Q: What does collision-limit rate theory on ωB97M-V//ωB97X-D3(BJ) give for the vapor-phase conversion of TaH₃Br₂ and BH₃ into TaH₄Br and BH₂Br by exchange of ligands (remark: not checked against measurements; no saddle was found, and the real rate may be far lower; the pair may be trapped as a complex)?
A: The upper bound on log₁₀(k∞/k_coll) at 100 °C is -14.9, the upper bound on log₁₀(k∞/k_coll) at 200 °C is -11.5, the upper bound on log₁₀(k∞/k_coll) at 300 °C is -9.4 and the upper bound on log₁₀(k∞/k_coll) at 400 °C is -7.9.

Task: estimate the collision-limit rate theory on ωB97M-V//ωB97X-D3(BJ) result for the protonolysis reaction Sc(NH₂)₂Br(g) + NH₃(g) → Sc(NH₂)₃(g) + HBr(g) (remark: this method missed its lab check on rates; no saddle was found, and the real rate may be far lower; the pair may be trapped as a complex).
Answer: upper bound on log₁₀(k∞/k_coll) at 100 °C -18.0, upper bound on log₁₀(k∞/k_coll) at 200 °C -14.2, upper bound on log₁₀(k∞/k_coll) at 300 °C -11.8 and upper bound on log₁₀(k∞/k_coll) at 400 °C -10.0

Task: estimate the collision-limit rate theory on ωB97M-V//ωB97X-D3(BJ) result for the protonolysis reaction Hf(NH₂)₂F₂(g) + NH₃(g) → Hf(NH₂)₃F(g) + HF(g) (remark: this method missed its lab check on rates; no saddle was found, and the real rate may be far lower).
Answer: upper bound on log₁₀(k∞/k_coll) at 100 °C -16.5, upper bound on log₁₀(k∞/k_coll) at 200 °C -13.0, upper bound on log₁₀(k∞/k_coll) at 300 °C -10.8 and upper bound on log₁₀(k∞/k_coll) at 400 °C -9.1

Q: What does collision-limit rate theory on ωB97M-V//ωB97X-D3(BJ) give for the vapor-phase conversion of TaH(CH₃)₃Cl and AlH₃ into TaH₂(CH₃)₃ and AlH₂Cl by exchange of ligands (remark: not checked against measurements; no saddle was found, and the real rate may be far lower; the pair may be trapped as a complex)?
A: The upper bound on log₁₀(k∞/k_coll) at 100 °C is -0.6, the upper bound on log₁₀(k∞/k_coll) at 200 °C is -0.3, the upper bound on log₁₀(k∞/k_coll) at 300 °C is -0.2 and the upper bound on log₁₀(k∞/k_coll) at 400 °C is -0.2.

Task: estimate the collision-limit rate theory on ωB97M-V//ωB97X-D3(BJ) result for the gas-phase oxidative addition of SiHCl₃ to Ni(CO)₃ to form NiH(SiCl₃)(CO)₃ (remark: this method missed its lab check on rates; no saddle was found, and the real rate may be far lower; may be far slower at low pressure; the bond is only partly broken in the product).
Answer: upper bound on log₁₀(k∞/k_coll) at 100 °C -1.4, upper bound on log₁₀(k∞/k_coll) at 200 °C -2.2, upper bound on log₁₀(k∞/k_coll) at 300 °C -2.7 and upper bound on log₁₀(k∞/k_coll) at 400 °C -3.0